DFT results

PBE+D3(BJ) run on NbF5 [I4/m] finished: calculated direct band gap = 4.464 eV
PET-OMat-S (machine-learned potential) run on 24R-SiC, under +3% shear between [1-100] and [0001] finished: ΔE vs. the undeformed cell = 4.687 meV/atom, shear stress σs = 4.753 GPa
DFT-PBE run on ScInBN3 [P-3m1] (remark: without LO-TO splitting) finished: highest Γ-point phonon frequency = 720 cm⁻¹
PBEsol+U run on Sr2HfTiO6 [I4/m], +3% biaxial strain in the (110) plane, other dimensions held finished: ΔE vs. the undeformed cell = 28.98 meV/atom, average in-plane stress (tensile positive) = 11.19 GPa
DFT-HSE06 run on ZnSn3O4 [P4mm] finished: calculated electronic band gap = 1.72 eV
DFT-PBE run on LuV4Sn2 [Pnnm] finished: cell volume per atom = 18.8 Å3/atom
PET-OMat-S (machine-learned potential) run on NbMo3N4 [P2/m] (remark: without LO-TO splitting) finished: highest Γ-point phonon frequency = 584 cm⁻¹
DFT-r2SCAN run on NbWC [P3m1], +0.5% strain applied along the [11-20] axis finished: calculated electronic band gap = 0.00 eV
DFT-r2SCAN run on Cd2ZnSSe2 [Cm], biaxially strained by +1% in the (100) plane finished: cell volume per atom = 25.8 Å3/atom
PBE+D3(BJ) run on ordered ZnS0.5Se0.5 [R3m], under 3 GPa pressure (remark: doubtful: it includes the strain energy of another functional's geometry) finished: relative enthalpy ΔH vs. the P3m1 polymorph = -0.990 meV/atom
rSCAN run on VPtSi [F-43m] finished: formation enthalpy = -0.54 eV per atom
DFT-r2SCAN run on LiMgAuSn [F-43m] finished: calculated electronic band gap = 0.00 eV
MACE-MPA-0 (machine-learned potential) run on Pb3SiGe4 [P3m1], -0.75% strain applied along the [1-100] axis finished: cell volume per atom = 29.4 Å3/atom
DFT-PBEsol run on Y2NP [R-3m], +1.6% strain applied along the [1-100] axis finished: average strain perpendicular to the loading direction = -0.432 %
DFT-r2SCAN run on FeSe [Fm-3m], at 3 GPa finished: net magnetic moment μ = 1.93 μB per atom
PET-MAD-S 1.6 (machine-learned potential) run on CaZnBiF [P4/nmm] (remark: without LO-TO splitting) finished: highest Γ-point phonon frequency = 255 cm⁻¹
BLYP run on BaCdF2Cl2 [R-3m] finished: cell volume per atom = 27.1 Å3/atom
DFT (LDA) run on ordered InP0.5Sb0.5 [P-4m2] finished: c44 = 33.02 GPa
PET-OMAD-S+D3(BJ) (machine-learned potential) run on InGa4As2Sb3 [I-4m2], biaxially strained by +1.6% in the (001) plane finished: cell volume per atom = 26.6 Å3/atom
GFN1-xTB (tight binding) run on Co4NiSi10 [I4/m], biaxially strained by -0.75% in the (001) plane finished: cell volume per atom = 13.8 Å3/atom
DFT-PBEsol run on L10 NiPt finished: density of states within about 0.2 eV of the Fermi energy = 1.531 states/eV per atom, average electron speed at the Fermi level = 3.215 10⁵ m/s, spin polarisation of the electronic states near the Fermi level = -40.94 %, G_VRH = 103.3 GPa, Young's modulus (Voigt–Reuss–Hill average) = 272.2 GPa, c12 = 159.3 GPa
optB88-vdW run on AsFeO2S [Pmm2] finished: calculated electronic band gap = 0.00 eV
DFT (LDA) run on CuAlAsCl [R3m] finished: cell volume per atom = 16.9 Å3/atom
DFT-PBE run on ScY2AlO6 [P-6m2] finished: ρ_calc = 4.454 g cm⁻³, mean NN distance = 2.026 Å, lattice constant a = 3.542 Å, c = 11.87 Å, mean distance d_avg of the 6 nearest atoms from the Y site = 2.287 Å
MACE-MPA-0 (machine-learned potential) run on CdZn3S2Se2 [R3m], biaxially strained by +1.2% in the (11-20) plane finished: ΔE vs. the undeformed cell = 2.216 meV/atom, average in-plane stress (tensile positive) = 1.252 GPa
PBE+D3(BJ) run on HgO [P3221], -0.75% uniaxial strain along [1-100] finished: lattice constant a = 3.630 Å, c = 8.831 Å, ρ_calc = 10.65 g cm⁻³, average strain perpendicular to the loading direction = 0.207 % [lab value: unstrained HgO (trigonal, P3121): a = 3.577, c = 8.681 Å, density 11.14 g/cm³]
PET-OMAD-S (machine-learned potential) run on ordered InAs0.4Sb0.6 [R3m], under 0.5 GPa pressure finished: cell volume per atom = 31.7 Å3/atom
SCAN run on GaAlN2 [P3m1], +2% biaxial strain in the (0001) plane, other dimensions held finished: calculated direct band gap = 2.763 eV
DFT-PBEsol run on K2Li8NbVO10 [P1] (remark: doubtful) finished: hole conductivity effective mass (directional harmonic mean) = 2.542 m0
GW (G0W0@PBE) run on ordered Si0.5Sn0.5 [P63mc], -1% strain applied along the [1-100] axis finished: calculated direct band gap = 0.594 eV
DFT-PBE run on NiAgIn3 [P3m1] finished: lattice constant a = 4.647 Å, c = 5.545 Å, ρ_calc = 8.181 g cm⁻³, mean NN distance = 2.743 Å, shortest Ni–neighbor distance in the first coordination shell = 2.715 Å, distance from Ni to its farthest first-shell neighbor = 3.110 Å
DFT-r2SCAN run on ScPO4 [I-4] (remark: without LO-TO splitting) finished: highest Γ-point phonon frequency = 1104 cm⁻¹